{"compound": "interstitial C near the interface of SiO2 on 4H-SiC(11-20)", "system": "0.7 Å into the amorphous SiO2 from interface 2, bonded to 1 C + 1 O at charge +2, bonded to 1 C + 1 O + 1 Si at charge -2", "method": "HSE", "remark": "one site in one model; this method missed its lab check", "Hubbard U of the defect level, U_eff, with q = +1 as the middle charge state [eV]": -1.38, "Hubbard U of the defect level, U_eff, with q = 0 as the middle charge state [eV]": 2.77, "Hubbard U of the defect level, U_eff, with q = -1 as the middle charge state [eV]": 1.01}